Task: estimate the PBE0-D3(BJ)//ωB97X-D3(BJ) result for the gas-phase dissociation GaMe(OSiH3) → Ga(OSiH3) + CH3 (remark: not checked against measurements).
Answer: bond dissociation energy at 0 K 0.83 eV

Task: estimate the ωB97M-V//r2SCAN+rVV10 result for the reaction Ca* + 2 F* + Hacac(g) → Ca vacancy + CaF(acac)(g) + HF(g) at a top Ca atom (originally bonded to 7 F) on CaF2(111) surface (1.52 nm² cell) (remark: r2SCAN+rVV10 missed its lab check on which materials etch).
Answer: overall reaction energy per atom removed 5.95 eV

Q: What does r2SCAN+rVV10 give for a surface N atom (bonded to 2 H and Si, and to In of the adsorbate; donating 2 H bonds to N; 0.1 Å below the adsorbate-free surface's top heavy atom) beside intact adsorbed InCl3 on β-Si3N4 (0001) with surface densities of 6.0 nm⁻² for NH2 and 6.0 nm⁻² for NH (coverage 0.67 per nm²)?
A: The shortest bond length N-H is 1.02 Å, the longest bond length N-H is 1.04 Å, the bond length N-Si is 1.79 Å, the bond length N-In (to the adsorbate) is 2.18 Å and the shortest hydrogen-bond length from H to its acceptor (donated to N) is 1.85 Å.

Task: estimate the B2GP-PLYP-D3(BJ)//ωB97X-D3(BJ) result for the gas-phase dissociative electron attachment e⁻ + CF3CH=CF2 → CF2CHCF2⁻ + F (parent molecule: 1,1,3,3,3-pentafluoropropene) (remark: not checked against measurements).
Answer: thermochemical threshold energy at 0 K 4.02 eV